| Compound | Case | Functional | Remark | IR band intensity per simulation cell (electric field along the surface normal) [km/mol] |
|---|---|---|---|---|
| α-cristobalite SiO2(101) with 4.9 single silanols per nm² | band of the Si-O stretch of OH bonded to Ru and Si (one mode per cell) at the reacting site after the step O-Ru(C5H5)* + H2O → O-Ru(OH)* + CpH (earlier: RuCp2 binds at O-H and loses Cp as CpH), 1.6 nm² cell | r2SCAN+rVV10 | not checked against measurements; the product may have lower forms | 10 |